Simulation summary

compound & space group & case & functional & remark & result & lab value \\
\hline
NiAu$_{3}$ & C2/m & Mn$_{Ni}$, 1 in 8 & MACE-MPA-0 (machine-learned potential) & - & substitutional energy -0.68 eV & - \\
La2Ce4CoSn2 & Amm2 & - & DFT-PBEsol & - & atomic volume 26.1 Å^3/atom & - \\
CuAl$_{5}$ & P4/mmm & (101) surface, 5.4 Å film & DFT-r2SCAN & - & near-Fermi-level density of states (DOS, window half-width ≈ 0.2 eV) 0.446 states/eV per atom & - \\
K2HgSnSe4 & I-42m & neutral K vacancy, 32-atom cell, from the pure elements & DFT (LDA) & doubtful: it includes the strain energy of another functional's geometry & formation enthalpy 3.30 eV & - \\
Mo$_{4}$SSe$_{4}$Te$_{3}$ & Cm & v$_{Se}^{0}$ (site 2 of 4), 24-atom cell & r²SCAN+rVV10 & doubtful & total magnetic moment per cell 0.125 Bohr magnetons; maximum local spin moment 0.155 Bohr magnetons & - \\
YScZn$_{6}$ & P4/mmm & Hg$_{Zn}$ (next to 8 Zn), 1 in 24 & r²SCAN+SOC & doubtful: it includes the strain energy of another functional's geometry & substitutional energy 0.14 eV & - \\
Ta$_{2}$VFe$_{3}$ & P6$_{3}$/mmc & - & DFT-r2SCAN & doubtful & net magnetic moment μ 0.83 Bohr magnetons per atom & - \\
In$_{3}$P$_{2}$Sb & Cmc2$_{1}$ & - & DFT-r2SCAN & - & atomic volume 28.6 Å^3/atom & - \\
TiWP2 & P-3m1 & - & DFT-PBEsol & - & formation energy from the elements -0.87 eV/atom & - \\
beta-ZrSi & Cmcm & (100) surface, 5.6 Å film & HISS & doubtful: it includes the strain energy of another functional's geometry & surface energy γ 2.56 J m-2 & - \\
In$_{3}$GaP$_{2}$Sb$_{2}$ & R3m & (11$\bar{2}$0) surface, 4.3 Å film & r²SCAN+D3(BJ)-ATM & - & surface energy γ 0.53 J m-2 & - \\
Ga$_{5}$P$_{3}$As$_{2}$ & C2 & - & DFT-PBEsol & - & atomic volume 21.1 Å^3/atom & - \\
La$_{3}$RhIn$_{3}$Sn$_{2}$ & P$\bar{6}$2m & (10$\bar{1}$0) surface, 6.6 Å film & PET-OMat-S (machine-learned potential) & - & surface energy γ 0.68 J m-2 & - \\
AlCu & P2$_{1}$/m & (010) surface, 10.0 Å film & DFT-PBEsol & - & near-Fermi-level density of states (DOS, window half-width ≈ 0.2 eV) 0.367 states/eV per atom & - \\
BaHfP$_{2}$ & C2/m & - & TPSS & - & near-Fermi-level density of states (DOS, window half-width ≈ 0.4 eV) 0.198 states/eV per atom & - \\
BaGaGe & P6$_{3}$/mmc & Si$_{Ge}$, 6.25% Si & DFT-PBEsol & - & near-Fermi-level density of states (DOS, window half-width ≈ 0.4 eV) 0.470 states/eV per atom & - \\
chalcopyrite CuGaTe2 & I-42d & Zr substituting for Ga, 1 in 8 & DFT-HSE06 & doubtful & computed max. energy gap near E$_{F}$ 0.807 eV & undoped CuGaTe2 (chalcopyrite, I-42d): band gap = 1.24 eV (direct) \\
TaCuGa2 & P4/mmm & Cd substituting for Ga, 1 in 16 & DFT-r2SCAN & - & near-Fermi-level density of states (DOS, window half-width ≈ 0.4 eV) 0.217 states/eV per atom & - \\
K2YSbSe4 & P2/m & N substituting for Se (next to 1 Sb and 2 Y), 1 in 16 & DFT-r2SCAN & - & cell parameter a 7.319 angstrom; unit-cell parameter b 4.164 angstrom; c-axis lattice parameter 7.952 angstrom; mean dopant–neighbour distance over the 3 closest atoms 2.193 angstrom; ΔV/V (per-atom volumes) -0.953 % & - \\
RbGaSbH & P3m1 & (11$\bar{2}$0) surface, 6.5 Å film & DFT-HSE06 & - & conduction band minimum below the vacuum level 2.43 eV & - \\
MoSeTe & P6$_{3}$mc & freestanding sheet, 1 layer & rev-vdW-DF2 & - & harmonic mean of the directional hole effective masses 0.852 m0 & - \\
PoSbBr & P3m1 & freestanding sheet, 1 layer & r²SCAN+D3(BJ) & - & cleavage energy E$_{cl}$ 0.39 J m-2 & - \\
Ti$_{2}$C & - & (100)-oriented film, about 10 Å thick, with Ta for the outermost Ti & rMS-RPBEl & - & near-Fermi-level density of states (DOS, window half-width ≈ 0.2 eV) 0.705 states/eV per atom & - \\
ilmenite-type MgGeO3 & R-3 & Mo substituting for Mg, 1 in 8 & BLYP & doubtful: it includes the strain energy of another functional's geometry & substitutional energy 5.51 eV & - \\
BaIrIn2 & Cmcm & (001) surface, 4.0 Å film & BEEF-vdW & - & near-Fermi-level density of states (DOS, window half-width ≈ 0.2 eV) 1.037 states/eV per atom & - \\
AgIn5 & Cmmm & (010) surface, 6.5 Å film & r²SCAN+D3(BJ) & doubtful & vacuum work function 4.34 eV & - \\
SrTcO3 & C2/m & (100) surface, 18.2 Å film & BLYP & doubtful: it includes the strain energy of another functional's geometry & surface energy γ 0.34 J m-2 & - \\
ZrI$_{2}$Cl & Amm2 & - & r²SCAN+D3(BJ) & - & formation energy from the elements -1.62 eV/atom & - \\
CdZn$_{2}$SSe$_{2}$ & I$\bar{4}$m2 & - & PET-MAD-S 1.6+D3(BJ) (machine-learned potential) & - & shear modulus (VRH average) 23.76 GPa; Young's modulus (Voigt–Reuss–Hill average) 63.29 GPa; elastic stiffness coefficient c$_{11}$ 100.7 GPa; elastic stiffness coefficient c$_{12}$ 31.98 GPa; elastic stiffness coefficient c$_{13}$ 53.17 GPa; elastic stiffness coefficient c$_{33}$ 86.34 GPa & - \\
zinc-blende InSb & F-43m & Rh substituting for In, 1 in 16 & SevenNet-l3i5 (machine-learned potential) & - & substitutional energy 0.85 eV & - \\
YNbAsO & P4/nmm & (100) surface, 3.9 Å film & DFT-r2SCAN & - & ⟨d$_{NN}$⟩ 2.423 angstrom; geometric slab thickness excluding atomic radii 3.322 angstrom; minimum nearest-neighbour distance 2.202 angstrom & - \\
MoCoSi & F$\bar{4}$3m & - & DFT-PBEsol & doubtful: the average over energy may be far from the value at the Fermi level itself, and can even change the other way & near-Fermi-level density of states (DOS, window half-width ≈ 0.4 eV) 1.219 states/eV per atom & - \\